Task: estimate the LDA result for CrAsSe [Pca2₁].
Answer: largest on-site spin moment 3.236 μB

Q: What does HSE06 give for the (001) surface of Nb2W2Mo3 [C2/m] (14.1 Å film)?
A: The calculated band gap is 0.00 eV.